Computed values

Q: What does r²SCAN give for intermetallic PtZnSn (F-43m, cubic)?
A: The permittivity at 633 nm (ε1) is -13 and the permittivity at 633 nm (ε2) is 4.3.

Q: What does r²SCAN give for DyNiGe3 (dysprosium nickel germanide) (Cmmm, orthorhombic)?
A: The permittivity at 633 nm (ε1) is 1.8 and the permittivity at 633 nm (ε2) is 23.

Task: estimate the r²SCAN result for intermetallic VMoCr2 (P4/mmm, tetragonal).
Answer: permittivity at 633 nm (ε1) 16 and permittivity at 633 nm (ε2) 35

Task: estimate the r²SCAN+rVV10 result for Y2InSe (yttrium indium selenide) (R-3m, rhombohedral).
Answer: permittivity at 633 nm (ε1) -3.4 and permittivity at 633 nm (ε2) 16

Q: What does r²SCAN give for intermetallic ScPdAgAu (I-4m2, tetragonal)?
A: The permittivity at 633 nm (ε1) is 2.7 and the permittivity at 633 nm (ε2) is 17.

Task: estimate the r²SCAN result for intermetallic ZrTa3Ru4 (Pmmm, orthorhombic).
Answer: permittivity at 633 nm (ε1) 10 and permittivity at 633 nm (ε2) 17

Task: estimate the r²SCAN result for intermetallic La4RuSn2 (C2/m, monoclinic).
Answer: permittivity at 633 nm (ε1) 4.2 and permittivity at 633 nm (ε2) 19

Task: estimate the r²SCAN result for intermetallic Sr2CaGa (P4/mmm, tetragonal).
Answer: permittivity at 633 nm (ε1) -8.4 and permittivity at 633 nm (ε2) 5.2

Task: estimate the r²SCAN result for intermetallic Ba2CdGa7 (P-4m2, tetragonal).
Answer: permittivity at 633 nm (ε1) -1.4 and permittivity at 633 nm (ε2) 26

Q: What does r²SCAN give for intermetallic Rh2GaAl (P4/mmm, tetragonal)?
A: The permittivity at 633 nm (ε1) is 2.6 and the permittivity at 633 nm (ε2) is 14.

Q: What does r²SCAN give for intermetallic HfCo4Cu (F-43m, cubic)?
A: The permittivity at 633 nm (ε1) is -7.5 and the permittivity at 633 nm (ε2) is 19.

Task: estimate the r²SCAN result for Ca2Zn4Al3 (Cmce).
Answer: permittivity at 633 nm (ε1) -15 and permittivity at 633 nm (ε2) 21

Task: estimate the r²SCAN result for intermetallic MgIn4Sn5 (P4/mmm, tetragonal).
Answer: permittivity at 633 nm (ε1) -39 and permittivity at 633 nm (ε2) 21

Task: estimate the r²SCAN result for CaNi5Si2 (calcium nickel silicide) (Immm, orthorhombic).
Answer: permittivity at 633 nm (ε1) -8.3 and permittivity at 633 nm (ε2) 18

Q: What does r²SCAN give for intermetallic MoPt2 (Cmcm, orthorhombic)?
A: The permittivity at 633 nm (ε1) is 8.0 and the permittivity at 633 nm (ε2) is 34.

Task: estimate the r²SCAN result for intermetallic Na4Pb (I4/m, tetragonal).
Answer: permittivity at 633 nm (ε1) -2.8 and permittivity at 633 nm (ε2) 11